Computed values

r2SCAN+rVV10 run on orthorhombic Cs4As3 (space group Cmcm, orthorhombic) finished: nearest neighbours (As–As) = 2.41 Å, nearest neighbours (Cs–As) = 3.68 Å
r²SCAN run on tetragonal Sc4Pd5Ag (space group P4/mmm, tetragonal) finished: nearest neighbours (Sc–Pd) = 2.75 Å, nearest neighbours (Pd–Ag) = 2.82 Å
r2SCAN+U run on Ba2CaBi2CuF14 (space group C2/c) finished: nearest neighbours (Cu–F) = 1.89 Å, nearest neighbours (Bi–F) = 2.18 Å, nearest neighbours (Ca–F) = 2.23 Å, nearest neighbours (Ba–F) = 2.59 Å
r²SCAN run on cubic Ba3Ni4Ga4 (space group I-43m, cubic) finished: nearest neighbours (Ni–Ga) = 2.50 Å, nearest neighbours (Ba–Ga) = 3.18 Å
r²SCAN run on rhombohedral ScMg3In (space group R3m, rhombohedral) finished: nearest neighbours (Mg–Mg) = 2.96 Å, nearest neighbours (Sc–In) = 3.00 Å, nearest neighbours (Mg–In) = 3.05 Å
r2SCAN+rVV10 run on trigonal RbMgAlCl6 (space group P-31c, trigonal) finished: nearest neighbours (Al–Cl) = 2.33 Å, nearest neighbours (Mg–Cl) = 2.49 Å, nearest neighbours (Rb–Cl) = 3.23 Å
r²SCAN run on orthorhombic YPbSn (space group Cmcm, orthorhombic) finished: nearest neighbours (Sn–Sn) = 3.01 Å, nearest neighbours (Pb–Pb) = 3.15 Å, nearest neighbours (Y–Sn) = 3.20 Å
r2SCAN+rVV10 run on rhombohedral Sr2PI (space group R-3m, rhombohedral) finished: nearest neighbours (Sr–P) = 3.01 Å, nearest neighbours (Sr–I) = 3.51 Å
r²SCAN run on orthorhombic YCo2GaC (space group Cmcm, orthorhombic) finished: nearest neighbours (Co–C) = 1.74 Å, nearest neighbours (Co–Ga) = 2.41 Å, nearest neighbours (Y–C) = 2.61 Å
r2SCAN+U run on monoclinic KUCl4 (space group C2/c, monoclinic) finished: nearest neighbours (U–Cl) = 2.87 Å, nearest neighbours (K–Cl) = 3.20 Å
r²SCAN run on monoclinic Ta9W (space group P2_1/m, monoclinic) finished: nearest neighbours (Ta–W) = 2.78 Å, nearest neighbours (Ta–Ta) = 2.82 Å
r²SCAN run on triclinic Sr3Bi9Ta7SiO36 (space group P1, triclinic) finished: nearest neighbours (Si–O) = 1.71 Å, nearest neighbours (Ta–O) = 1.83 Å, nearest neighbours (Bi–O) = 2.14 Å, nearest neighbours (Sr–O) = 2.52 Å
r²SCAN run on tetragonal URh2Ge2 (space group P4/nmm, tetragonal) finished: nearest neighbours (Rh–Ge) = 2.40 Å, nearest neighbours (U–Ge) = 3.20 Å
r2SCAN+rVV10 run on rhombohedral NaPuTe2 (space group R-3m, rhombohedral) finished: nearest neighbours (Pu–Te) = 3.15 Å, nearest neighbours (Na–Te) = 3.24 Å
r2SCAN+rVV10 run on trigonal CsInSnBr6 (space group P312, trigonal) finished: nearest neighbours (In–Br) = 2.69 Å, nearest neighbours (Sn–Br) = 2.97 Å, nearest neighbours (Cs–Br) = 3.56 Å
r²SCAN run on cubic NaSrRhH6 (space group F-43m, cubic) finished: nearest neighbours (Rh–H) = 1.66 Å, nearest neighbours (Na–H) = 2.64 Å, nearest neighbours (Sr–H) = 2.64 Å
r²SCAN run on monoclinic Ca2Co2As2N (space group C2/m, monoclinic) finished: nearest neighbours (Co–N) = 1.78 Å, nearest neighbours (Co–As) = 2.35 Å, nearest neighbours (Ca–N) = 2.56 Å
r2SCAN+rVV10 run on monoclinic technetium(IV) iodide (TcI4) (space group P2/c, monoclinic) finished: nearest neighbours (Tc–I) = 2.63 Å
r2SCAN+rVV10 run on triclinic C15H13FO3S (space group P-1, triclinic) finished: nearest neighbours (C–H) = 1.08 Å, nearest neighbours (C–O) = 1.22 Å, nearest neighbours (C–F) = 1.34 Å, nearest neighbours (C–C) = 1.38 Å, nearest neighbours (O–S) = 1.45 Å
r2SCAN+rVV10 run on trigonal Zr3Te4S2 (space group P3m1, trigonal) finished: nearest neighbours (Zr–S) = 2.57 Å, nearest neighbours (Zr–Te) = 2.89 Å
r²SCAN run on monoclinic Hf2Co (space group C2/m, monoclinic) finished: nearest neighbours (Hf–Co) = 2.51 Å
r²SCAN run on tetragonal MoRhPd (space group I4mm, tetragonal) finished: nearest neighbours (Mo–Rh) = 2.65 Å, nearest neighbours (Pd–Pd) = 2.74 Å
r²SCAN run on orthorhombic Ba3Rh2Sn2 (space group Pbcm, orthorhombic) finished: nearest neighbours (Rh–Sn) = 2.75 Å, nearest neighbours (Ba–Rh) = 3.03 Å, nearest neighbours (Ba–Sn) = 3.35 Å
r2SCAN+rVV10 run on Ba2ScGaS5 (space group Cmc21) finished: nearest neighbours (Ga–S) = 2.22 Å, nearest neighbours (Sc–S) = 2.45 Å, nearest neighbours (Ba–S) = 3.09 Å